compound	space group	case	method	remark	electron capture barrier E_b (classical, CCD, initial charge state q = 0) [eV]
monoclinic HfO2	P2_1/c, #14	lithium atom occupying a hafnium lattice site (LiHf), total magnetization (μB): 1 for q = 0, 0 for q = -1	DFT (r2SCAN)	such barriers missed their lab check, and real ones can be far lower	1.20